DFT results

At the PBEsol ΔSCF on r²SCAN geometries level, the N–vacancy complex (N_{Se}–V_{Se}) in 2H-WSe2 (2H polytype, at the measured lattice, charge +1, atom: W with 1 N at 1.95 Å and 4 Se at 2.50 to 2.51 Å, 1.9 Å from the defect) (remark: such values missed their lab check, which had only other elements; less sure, as charge may have moved towards the hole) shows a W 4f XPS chemical shift relative to the defect-free host of 0.60 eV. At the HSE06 ΔSCF on r²SCAN geometries level, a tungsten divacancy (V_{W}–V_{W}) in tungstenite (WS2) in P63/mmc, #194 (2H polytype, at the measured lattice, charge 0, atom: W with 7 S at 2.39 to 2.83 Å, 2.8 Å from the defect) (remark: such values missed their lab check, which had only other elements) shows a W 4f XPS chemical shift relative to the defect-free host of 0.36 eV.